Within ωB97X-D3(BJ), gaseous PMe2(tBu) (name: (tert-butyl)dimethylphosphine) is found to have a shortest center-to-ligand P-C distance of 1.840 Å, a max. central atom-ligand distance d(P-C) of 1.871 Å, a narrowest C–P–C angle of 99 degrees and a max. bond angle C-P-C of 103 degrees.